Simulation summary

Li2Cr2O7 (space group C2/c) was studied in r2SCAN (remark: without LO-TO splitting), where its highest phonon wavenumber at q = 0 (without LO–TO splitting) equals 1052 cm⁻¹.
Within r2SCAN, MgBe₂Te₃ (space group #36) is found to have a clamped-ion permittivity ε∞ computed with the r2SCAN functional of 6.25.